Computed values

r2SCAN on r2SCAN+rVV10 geometries predicts that a P atom (in Cl2P; bonded to 2 Cl, and to O of the surface) of reacted PCl3 (split into Cl2P (on O) and HCl (with H from the slab, with no bond to the surface)) on amorphous Al<sub>2</sub>O<sub>3</sub> with 7.2 OH groups/nm² (θ = 0.90 nm⁻²) (remark: one small patch, and a learned potential made the glass; the surface is metastable, as it has a lower form; other products may be lower) has a Bader charge of P (ground state) of 1.80 e, a Bader charge of P (with the core hole, counting its charge) of 1.58 e and an adsorbate's gain of Bader electrons with the core hole (which overstates the charge transfer) of 0.40.

ωB97M-V//ωB97X-D3(BJ) predicts that the gas-phase dissociation MoOCl(OEt) → MoCl(OEt) + O (remark: not checked against measurements) has a bond dissociation energy at 0 K of 6.62 eV.

PW6B95-D3(BJ)//ωB97X-D3(BJ) predicts that the post-reaction complex of the ligand exchange Al(CH<sub>3</sub>)<sub>2</sub>Cl + Zn(C<sub>2</sub>H<sub>5</sub>)<sub>2</sub> → Al(C<sub>2</sub>H<sub>5</sub>)(CH<sub>3</sub>)Cl + Zn(C<sub>2</sub>H<sub>5</sub>)(CH<sub>3</sub>) in the gas phase (spin singlet) (remark: not checked against measurements) has an enthalpy at 298 K relative to the separated reactants of -65.0 kJ/mol.

B2GP-PLYP-D3(BJ)//ωB97X-D3(BJ) predicts that the gas-phase electron-impact dissociative ionization Ru(NH<sub>2</sub>) + e⁻ → Ru⁺ + NH<sub>2</sub> + 2e⁻ (remark: not checked against measurements; an atom's spin-orbit lowering may be too small) has a thermochemical threshold energy at 0 K of 9.79 eV.